crystal & symmetry & system & method & remark & surface energy σ [J/m²] & measured \\
\hline
Ir5Pt(100) slab & Cmmm & 5.8 Å thick film & vdW-DF-cx & doubtful: it includes the strain energy of another functional's geometry & 3.5 & - \\
BaCaGa(101) slab & P4/nmm & 17.2 Å thick film & PBEsol & - & 0.5 & - \\
ScPdGa(11-20) slab & P-6m2 & 6.5 Å thick film & PBEsol & - & 1.7 & - \\
Sr4RhPt(001) slab & C2/c & 11.1 Å thick film & PBEsol & - & 0.7 & - \\
Sc3Ru2Ir & P-3m1 & (10-10) surface, 3.9 Å film & r²SCAN & - & 2.0 & - \\
MgCdSeTe(010) slab & Cc & 17.6 Å thick film & TM & doubtful: it includes the strain energy of another functional's geometry & 0.4 & - \\
TiWCr2N2(110) slab & P4mm & 8.3 Å thick film & r2SCAN+rVV10 & - & 2.4 & - \\
K3F2Br & Immm & (100) surface, 6.4 Å film & WC & - & 0.3 & - \\
YCuS2(11-20) slab & P3m1 & 3.9 Å thick film & HSE06 & - & 0.5 & - \\
In4AlP3Sb2(100) slab & I-4m2 & 8.6 Å thick film & BEEF-vdW & doubtful: it includes the strain energy of another functional's geometry & 0.5 & - \\
FePt3(100) slab & I4/mmm & 7.7 Å thick film & LDA & doubtful: it includes the strain energy of another functional's geometry & 2.7 & - \\
columbite TiO2(110) slab & - & 10.5 Å thick film & Buckingham (force field) & - & 1.8 & TiO2 (rutile, P42/mnm): mean surface energy = 2.2 J/m² (surface enthalpy) \\
TiNb3C3 & R3m & (11-20) surface, 6.2 Å film & MACE-MPA-0 (machine-learned potential) & - & 2.7 & - \\
LiCdPSe4(100) slab & I-4 & 6.2 Å thick film & LDA & doubtful: it includes the strain energy of another functional's geometry & 0.3 & - \\
Y3Ru2Zn & P4/mmm & (101) surface, 12.9 Å film & PET-MAD-S 1.6 (machine-learned potential) & - & 1.8 & - \\
FrAlGe & P4/nmm & (101) surface, 7.9 Å film & HSE06 & doubtful: it includes the strain energy of another functional's geometry & 0.4 & - \\